At the r2SCAN meta-GGA level, hexagonal Cr9C7N2 [P-6m2, No. 187] (spin-orbit: if heavy) shows a ρph(300 K) along the best-conducting direction (r2SCAN, SOC-corrected where applicable) of 6.52 μΩ-cm, a resistivity anisotropy ρ_max/ρ_min (r2SCAN, with any spin-orbit correction) of 1.47, a r2SCAN Ziman electron-phonon resistivity at 77 K, SOC-corrected where applicable of 0.16 μΩ-cm, a r2SCAN phonon-limited temperature coefficient of resistivity α at 300 K with any correction for spin-orbit coupling of 0.565 % per K, a Drude relaxation time at 300 K (r2SCAN, with any spin-orbit correction) of 54.9 fs and a bare plasma frequency from the r2SCAN functional, after any correction for spin-orbit effects of 3.28 eV.

At the r2SCAN meta-GGA level, LiCa2Mg3 [R-3m] shows a ρph(300 K) along the best-conducting direction (r2SCAN, SOC-corrected where applicable) of 8.21 μΩ-cm and a phonon-limited resistivity–density product at 300 K of 14.7 μΩ cm g/cm³.

According to r2SCAN meta-GGA, trigonal MgTi2N3 [P-3m1, No. 164] (spin-orbit: if heavy) has a ρph(300 K) along the best-conducting direction (r2SCAN, SOC-corrected where applicable) of 52.93 μΩ-cm, a resistivity anisotropy ρ_max/ρ_min (r2SCAN, with any spin-orbit correction) of 3.91, a r2SCAN Ziman electron-phonon resistivity at 77 K, SOC-corrected where applicable of 6.66 μΩ-cm, a phonon-limited (1/ρ)(dρ/dT) at T = 300 K of 0.418 % per K, a Drude relaxation time at 300 K (r2SCAN, with any spin-orbit correction) of 4.3 fs and a bare plasma frequency from the r2SCAN functional, after any correction for spin-orbit effects of 4.02 eV.

At the r2SCAN meta-GGA level, MgAg7 [Fm-3m] (spin-orbit: if heavy) shows a ρph(300 K) along the best-conducting direction (r2SCAN, SOC-corrected where applicable) of 2.78 μΩ-cm, a resistivity anisotropy ρ_max/ρ_min (r2SCAN, with any spin-orbit correction) of 1.00, a r2SCAN Ziman electron-phonon resistivity at 77 K, SOC-corrected where applicable of 0.53 μΩ-cm, a r2SCAN phonon-limited temperature coefficient of resistivity α at 300 K with any correction for spin-orbit coupling of 0.350 % per K, a Drude relaxation time at 300 K (r2SCAN, with any spin-orbit correction) of 24.0 fs and a bare plasma frequency from the r2SCAN functional, after any correction for spin-orbit effects of 8.57 eV.

At the r2SCAN meta-GGA level, Sr2Mg2Cu3Zn12 [R-3m] (spin-orbit: if heavy) shows a ρph(300 K) along the best-conducting direction (r2SCAN, SOC-corrected where applicable) of 15.44 μΩ-cm, a resistivity anisotropy ρ_max/ρ_min (r2SCAN, with any spin-orbit correction) of 1.19, a r2SCAN Ziman electron-phonon resistivity at 77 K, SOC-corrected where applicable of 3.07 μΩ-cm, a r2SCAN phonon-limited temperature coefficient of resistivity α at 300 K with any correction for spin-orbit coupling of 0.354 % per K, a Drude relaxation time at 300 K (r2SCAN, with any spin-orbit correction) of 11.5 fs and a bare plasma frequency from the r2SCAN functional, after any correction for spin-orbit effects of 4.96 eV.

At the r2SCAN meta-GGA level, AlB2-type ZrB2 [P6/mmm] (spin-orbit: if heavy) shows a ρph(300 K) along the best-conducting direction (r2SCAN, SOC-corrected where applicable) of 4.84 μΩ-cm, a resistivity anisotropy ρ_max/ρ_min (r2SCAN, with any spin-orbit correction) of 1.23, a ρph(77 K) from Ziman's resistivity formula of 0.25 μΩ-cm, a r2SCAN phonon-limited temperature coefficient of resistivity α at 300 K with any correction for spin-orbit coupling of 0.518 % per K, a Drude relaxation time at 300 K (r2SCAN, with any spin-orbit correction) of 46.1 fs and a bare plasma frequency from the r2SCAN functional, after any correction for spin-orbit effects of 4.54 eV.

According to r2SCAN meta-GGA, hexagonal Ba2PdCu [P6_3/mmc, No. 194] (spin-orbit: if heavy) has a ρph(300 K) along the best-conducting direction (r2SCAN, SOC-corrected where applicable) of 28.54 μΩ-cm, a resistivity anisotropy ρ_max/ρ_min (r2SCAN, with any spin-orbit correction) of 1.22, a r2SCAN Ziman electron-phonon resistivity at 77 K, SOC-corrected where applicable of 6.72 μΩ-cm, a r2SCAN phonon-limited temperature coefficient of resistivity α at 300 K with any correction for spin-orbit coupling of 0.341 % per K, a Drude relaxation time at 300 K (r2SCAN, with any spin-orbit correction) of 14.0 fs and a Drude plasma frequency calculated with r2SCAN of 3.39 eV.

At the r2SCAN meta-GGA level, orthorhombic Sc3B3N [Cmcm, No. 63] (spin-orbit: if heavy) shows a ρph(300 K) along the best-conducting direction (r2SCAN, SOC-corrected where applicable) of 14.57 μΩ-cm, a resistivity anisotropy ρ_max/ρ_min (r2SCAN, with any spin-orbit correction) of 15.55, a r2SCAN Ziman electron-phonon resistivity at 77 K, SOC-corrected where applicable of 0.95 μΩ-cm, a r2SCAN phonon-limited temperature coefficient of resistivity α at 300 K with any correction for spin-orbit coupling of 0.515 % per K, a Drude relaxation time at 300 K (r2SCAN, with any spin-orbit correction) of 17.2 fs and a bare plasma frequency from the r2SCAN functional, after any correction for spin-orbit effects of 3.43 eV.